| formula | symmetry | theory | energy of formation [eV per atom] |
|---|---|---|---|
| rhombohedral Cs2 Cu3 F12 Pd1 | R-3m, #166 | r2SCAN+U | -2.13 |
| tetragonal Ba1 C1 Fe1 | P4/nmm, #129 | r2SCAN+rVV10 | 0.10 |
| CsSrMnS4 | P21/m | r2SCAN+rVV10 | -1.33 |
| HfPd2Au4 | C2/m | r²SCAN | -0.38 |
| monoclinic Bi1 Cs1 Se3 Zn1 | P2_1/m, #11 | r2SCAN+rVV10 | -0.89 |
| monoclinic Au1 Co1 S2 | P2/c, #13 | r²SCAN | -0.37 |
| monoclinic Ge1 Na2 Se4 U1 | P2/m, #10 | r2SCAN+rVV10 | -1.17 |
| Fe2AsI8 | Cm | r2SCAN+U+rVV10 | -0.22 |
| monoclinic B2 Cu3 H3 O15 P3 | Cc, #9 | r2SCAN+U | -1.93 |
| Mg2HfZn3 | P4/mmm | r²SCAN | -0.14 |
| orthorhombic Al4 Ba1 Te7 | Pmn2_1, #31 | r2SCAN+rVV10 | -0.81 |
| rhombohedral Bi6 O8 S1 | R-3, #148 | r²SCAN | -1.18 |
| monoclinic Br5 Hg1 Mn1 Rb1 | C2/c, #15 | r2SCAN+U+rVV10 | -1.14 |
| triclinic Bi9 O36 Si1 Sr3 Ta7 | P1, #1 | r²SCAN | -2.46 |
| cubic Br12 K4 Mn3 Na1 | Im-3m, #229 | r2SCAN+U+rVV10 | -1.50 |
| C6H6N4O4 | P-1 | r2SCAN+rVV10 | -0.18 |
| triclinic C7H12NO5P | P-1, #2 | r2SCAN+rVV10 | -0.63 |
| hexagonal Mo1 Nb1 Si1 | P-62m, #189 | r²SCAN | -0.59 |
| orthorhombic Be1 Cr1 Cs2 Se4 | Fddd, #70 | r2SCAN+rVV10 | -1.07 |
| monoclinic Ga3 Mg2 Pd2 | C2/m, #12 | r²SCAN | -0.54 |
| tetragonal As2 Au1 Pd1 Sr1 | P4/nmm, #129 | r²SCAN | -0.72 |
| hexagonal Au1 Cs3 Po1 | P6_3/m, #176 | r2SCAN+rVV10 | -0.79 |
| La2CuTe4 | P21/m | r2SCAN+rVV10 | -1.37 |
| rhombohedral B2 La3 Ni7 | R-3m, #166 | r²SCAN | -0.36 |